DFT results

We ran r2SCAN on NaTl₃Br₄ (Cmmm, orthorhombic) (+3% [010] uniaxial strain) and found that its strain energy is 3.566 meV per atom and its uniaxial normal stress (compression negative) is 1.025 GPa.

We ran PET-OMAD-S (machine-learned potential) on La₃In₂Ga (P3̄m1, trigonal) (+1.5% [112̄0] uniaxial strain) (remark: doubtful: this method may have relaxed the cell to another structure than the given one) and found that its cell volume per atom is 27.6 Å^3/atom.

When GaAl4N2P3 (I-4m2) is calculated with HSE06, the calculated direct band gap is 0.574 eV.

We ran HSE06 on Zn₂Hg₂SeTe₃ (P3m1, trigonal) ((101̄0) plane strained biaxially by -1.6%) and found that its calculated direct band gap is 0.373 eV, its strain energy is 4.250 meV per atom and its half-trace of the in-plane stress tensor (compression negative) is -1.359 GPa.

When SnSi5C6 (P3m1) is calculated with r2SCAN, the calculated bandgap is 1.08 eV.

When TiGeO₄ (Cmmm, orthorhombic) is calculated with PBEsol, the cell volume per atom is 9.9 Å^3/atom.

When Zr3N4 (R-3m) (+0.8% biaxial strain in the (0001) plane) is calculated with r2SCAN, the a is 3.462 angstrom, the c is 25.18 angstrom, the density ρ is 6.285 g/cm³, the average nearest-neighbor distance ⟨dNN⟩ is 2.163 angstrom, the shortest bond length from Zr to its first coordination sphere is 2.063 angstrom and the maximum first-shell Zr–neighbour separation r_max is 2.296 angstrom. Experiment gives unstrained Zr3N4 (phase not stated) a density of 5.9 g/cm³.

We ran HSE12 on LaFe₂Ge₂ (I4/mmm, tetragonal) and found that its cell volume per atom is 17.0 Å^3/atom.